Simulation summary

* tetragonal Mo4V3W [P4/mmm], neutral tungsten vacancy defect, supercell of 32 atoms: HSE03 density of states within about 0.4 eV of the Fermi level 0.638 states/eV per atom
* rhombohedral Ge4PdPt2(11-20) [R-3m], 9.9 Å thick: PBEsol work function 4.72 eV
* Ba4PdP2 [I-42d], Co substituting for Pd, 1 in 4: LDA largest spin moment on one atom 1.374 μB
* rhombohedral Al2Mn2V3 [R-3m], neutral vanadium vacancy defect (4-fold site), 28-atom simulation cell, with respect to the elemental phases: r2SCAN+rVV10 (remark: doubtful: the cells may be in different spin or electronic states, so their differences needn't come from the stated change) defect formation energy 1.39 eV
* monoclinic AsCsCu(0 1 0) [C2/m], 6.2 Å thick: vdW-DF-cx ionization energy 3.10 eV
* SnSe5 [C2/m]: TASK calculated smallest direct gap 1.373 eV
* tetragonal As5GaIn4 [I-4]: PET-MAD-S 1.6 (machine-learned potential) bulk modulus 56 GPa
* monoclinic F6SrZn2(0 1 0) [C2/m], 6.0 Å thick: r2SCAN+SOC ionization energy 7.42 eV
* RhCo2Ni3Al6 [P4mm], Fe substituting for Rh, 1 in 4: BEEF-vdW (remark: doubtful) net spin moment of the cell 1.608 μB
* tetragonal Ga3Pt4SbSr2 [P-4m2], neutral platinum vacancy defect (site 1 of 3), 30-atom simulation cell, with respect to the elemental phases: MACE-MPA-0 (machine-learned potential) defect formation energy 1.32 eV
* hexagonal AsLi3 [P6_3/mmc], neutral interstitial lithium, supercell of 24 atoms, under arsenic-rich conditions: rev-vdW-DF2 (remark: doubtful: it includes the strain energy of another functional's geometry) defect formation energy 1.79 eV
* Mg2PbS3 [P-3m1], (11-20) surface, 5.7 Å film: r2SCAN calculated band gap 0.55 eV
* trigonal Ba2S3Y(10-10) [P-3m1], 14.4 Å thick: r2SCAN work function 2.39 eV
* orthorhombic Ge2SiSn3 [Pmm2]: SCAN+rVV10 density of states within about 0.4 eV of the Fermi level 0.099 states/eV per atom
* ClHgTl, slab model of the (100) surface, film thickness ~9 Å, plane indexed on the ordered lattice, I replacing the outermost Cl atoms: LDA electron affinity 4.37 eV
* WRuB4 [P-6m2], Mo substituting for W, 1 in 4: r2SCAN lattice constant a 2.916 Å, lattice constant c 7.494 Å, mean distance from the doped site to its 8 nearest neighbours 2.287 Å, change in volume per atom -0.063 %